Calculated properties

GaTaAs (#5), (001) surface, film thickness 18.0 Å | LDA | DOS near EF (about ±0.2 eV) 0.508 states/eV per atom
PbGe (#216), (110) surface, film thickness 6.8 Å | PBE | DOS near EF (about ±0.2 eV) 0.439 states/eV per atom
Nb, (110) thin film, thickness ≈ 9 Å, Ti substituted for the outermost Nb | PBEsol | DOS near EF (about ±0.2 eV) 1.811 states/eV per atom | electron spin polarization in an energy window around EF 11.04 % | maximum local spin moment 0.512 Bohr magnetons
rock salt CdO, (001) surface, film thickness 11.8 Å | RPBE | DOS near EF (about ±0.2 eV) 0.056 states/eV per atom
WSiC2 (#160) | PBE | DOS near EF (about ±0.2 eV) 0.394 states/eV per atom | average electron speed at the Fermi level 3.392 10⁵ m/s
ordered Zr0.5Ti0.5Si (#31), (010) surface, film thickness 20.1 Å | PBEsol | DOS near EF (about ±0.2 eV) 0.477 states/eV per atom
Hf2CSi (#44), (100) surface, film thickness 6.2 Å | PBEsol | DOS near EF (about ±0.2 eV) 0.669 states/eV per atom
TiN, (110) thin film, thickness ≈ 9 Å, Ta substituted for the outermost Ti | PBEsol | DOS near EF (about ±0.2 eV) 0.525 states/eV per atom | maximum local spin moment 0.000 Bohr magnetons
body-centered tetragonal In, (001) surface, film thickness 6.8 Å | LDA | DOS near EF (about ±0.2 eV) 0.545 states/eV per atom
MoW2Si6 (#69), (001) surface, film thickness 6.8 Å | PBEsol | DOS near EF (about ±0.2 eV) 0.691 states/eV per atom
Ni3Ga2Sb2 (C2/m), (110) surface, 10.9 Å film | LDA | DOS near EF (about ±0.2 eV) 0.485 states/eV per atom
Nb2Ta2HfC5 (#44) | PBEsol (remark: doubtful: the k-mesh, or the interpolation on it, may be too coarse) | DOS near EF (about ±0.2 eV) 0.281 states/eV per atom
1T-TiTe2 (P-3m1), sheet, 2 layers | LDA | DOS near EF (about ±0.2 eV) 0.487 states/eV per atom
NbPS (#71), (001) surface, film thickness 11.9 Å | PBEsol | DOS near EF (about ±0.2 eV) 0.318 states/eV per atom
TaHfSSe3 (#8) | vdW-DF | DOS near EF (about ±0.2 eV) 0.351 states/eV per atom
ordered Zr0.5Ti0.5N (#166) | PBEsol | DOS near EF (about ±0.2 eV) 0.388 states/eV per atom
SnInAu2 (#31) | r2SCAN | DOS near EF (about ±0.2 eV) 0.359 states/eV per atom
TiS, (10-10) thin film, thickness t ≈ 8 Å | PBE | DOS near EF (about ±0.2 eV) 1.207 states/eV per atom
NbTaCN (#166), (11-20) surface, film thickness 6.3 Å | r2SCAN | DOS near EF (about ±0.2 eV) 0.506 states/eV per atom
Cd3SSe2 (#164) | PBEsol (remark: doubtful) | DOS near EF (about ±0.2 eV) 0.156 states/eV per atom
half-Heusler PbAuY, (110) surface, film thickness 11.9 Å | PBE | DOS near EF (about ±0.2 eV) 0.446 states/eV per atom
NiPdGe (#129), (001) surface, film thickness 18.6 Å | PBE | DOS near EF (about ±0.2 eV) 0.172 states/eV per atom
TiMo3N2 (Imm2), (010) surface, 4.2 Å film | r2SCAN | DOS near EF (about ±0.2 eV) 0.634 states/eV per atom
CuSn, (10-10) thin film, thickness ≈ 7 Å, Al substituted for the outermost Sn | PW91 (remark: doubtful) | DOS near EF (about ±0.2 eV) 0.433 states/eV per atom